Calculated properties

crystal  space group  functional  result
CdBrCl  R3m, rhombohedral  the Bethe-Salpeter equation (on r2SCAN's bands)  Bethe-Salpeter binding energy Eb of the first singlet exciton 0.440 eV; first bright exciton energy above S1 0.000 meV; total oscillator strength per unit volume of the lowest-energy bright exciton 1.23 per nm³; ΔEST 89.7 meV
LiCuS  Cmme, orthorhombic  the Bethe-Salpeter equation (on r2SCAN's bands)  Bethe-Salpeter binding energy Eb of the first singlet exciton 0.244 eV; first bright exciton energy above S1 0.000 meV; energy spacing from the lowest singlet exciton (S1) to the first nondark one 0.000 meV; total oscillator strength per unit volume of the lowest-energy bright exciton 0.99 per nm³; oscillator strength of the first bright exciton along its strongest polarization direction 3.0 per nm³; ΔEST 29.4 meV